DFT results

Formula; Space group; Theory; Remark; Mean free path of conduction electrons at 300 K with the r2SCAN meta-GGA [nm]
orthorhombic Mg2Ni2Sn; Immm; phonons alone in r²SCAN, at 300 K; -; 11.7
orthorhombic ScGa2; Cmmm; phonons alone in r²SCAN, at 300 K; -; 7.4
YCuIn2; I4/mmm; phonons alone in r²SCAN, at 300 K; -; 12.0
orthorhombic ruthenium diboride; -; phonons alone in r²SCAN, at 300 K; -; 8.9
tetragonal TiVN; P4/nmm; phonons alone in r²SCAN, at 300 K; -; 8.0
tetragonal KIrSi; P4/nmm; phonons alone in r²SCAN, at 300 K; relaxed again to a c axis 13% longer than its try's; 25.6